DFT results

[r²SCAN on HSE06 geometries] monoclinic ZrO2 (P21/c), interstitial N, charge -2, spin 1/2, about C1 symmetry, nucleus: Zr with 7 O at 2.08 to 2.40 Å and 1 N at 2.12 Å, 2.12 Å from the atom with the most spin (remark: this charge is never the stable one; the isotropic part lacks core polarization; in a test radical the isotropic part was over 25% off the all-electron value): axial ⁹¹Zr hyperfine coupling b (A∥ = a + 2b) = 0.24 MHz